CaMg3Rh4N4 [I-42m]; PET-MAD-S 1.6 (machine-learned potential); bulk elastic modulus: 149 GPa